Simulation summary

* orthorhombic Ti2NbAl3 (space group Cmmm, No. 65), In replacing Al (In(Al)) (next to 4 Al, 2 Nb and 6 Ti), 1/18 substitution: LDA (remark: doubtful: it includes the strain energy of another functional's geometry) substitution energy E_sub 0.48 eV
* (0 0 1)-oriented orthorhombic HfCrAl4 surface (space group Pmma, No. 51), 6.6 Å slab: HSE06 average DOS within approximately ±0.2 eV of the Fermi level 0.300 states/eV per atom, maximum local spin moment 3.642 μ_B
* tetragonal Ti2NiPd5 (space group I4/mmm, No. 139): EAM (force field) speed of sound (shear waves, polycrystal) 2.013 km/s, θ_D from the mean sound velocity 272.4 K
* Pt2Sn2MoWS12 (space group C2): rev-vdW-DF2 formation energy from the elements -0.49 eV atom⁻¹
* trigonal ZrNiCuAl (space group P-3m1, No. 164), Cd replacing Al (Cd(Al)) (next to 6 Ni), 1/8 substitution: PBEsol average DOS within approximately ±0.4 eV of the Fermi level 0.577 states/eV per atom
* hexagonal FrLuS2 (space group P6_3/mmc, No. 194), Ca replacing Lu (Ca(Lu)), 1/8 substitution: r2SCAN calculated maximum gap around the Fermi energy 2.362 eV, calculated occupied-unoccupied gap 0.000 eV
* tetragonal BaWFeP2 (space group I-4m2, No. 119): PET-OMat-S (machine-learned potential) second-order elastic constant C44 38.45 GPa, Hill-averaged Poisson ratio 0.329, speed of sound (longitudinal, polycrystalline) 4.051 km/s, speed of sound (shear waves, polycrystal) 2.046 km/s, θ_D from the mean sound velocity 251.4 K
* tetragonal Sr2Pt4AlSi3 (space group P-4m2, No. 115), neutral Pt vacancy (V(Pt)) (site 1 of 3), 30-atom simulation cell, with respect to the elemental phases: mBEEF (remark: doubtful: it includes the strain energy of another functional's geometry) formation energy E_f 2.05 eV
* WCr, (001) film, ≈12-Å-thick layer: LDA average DOS within approximately ±0.2 eV of the Fermi level 1.038 states/eV per atom
* orthorhombic Hf4Zr2C3N3 (space group Pmm2, No. 25), neutral Zr vacancy (V(Zr)) (site 2 of 2), 24 atoms per supercell: r2SCAN+SOC average DOS within approximately ±0.4 eV of the Fermi level 0.125 states/eV per atom
* Sc2ZrGaN (space group P4/mmm), neutral Ga vacancy, 40-atom cell: OFR2 average DOS within approximately ±0.4 eV of the Fermi level 0.581 states/eV per atom
* Ba6Au2Al (space group Fmmm), (100) surface, 8.5 Å film: HSE06 calculated band gap 0.00 eV